DFT results

With r2SCAN+rVV10, we obtain for SbS₂₄I₃ (space group R3m) a hole mass parallel to the c-axis of 0.99 m0.